DFT results

rev-vdW-DF2 predicts that PF3-precovered Rh(111) (3.0 PF3 per nm²) with adsorbed OH (1.01 nm² cell) has a q_ads (Bader) of -0.44 e, a work function shift upon adsorption of -0.28 eV and an upper end of the adsorbate's harmonic vibrational spectrum of 3619 cm-1.
rev-vdW-DF2 predicts that atomic C adsorbed on Ru(0001) precovered with 3.9 C per nm² (1.02 nm² cell) (remark: the layer rearranges into a higher form than its reference, and a lower one may exist; the search may have missed a lower arrangement of the layer) has a q_ads (Bader) of -0.56 e, a work function shift upon adsorption of 0.09 eV and an upper end of the adsorbate's harmonic vibrational spectrum of 616 cm-1.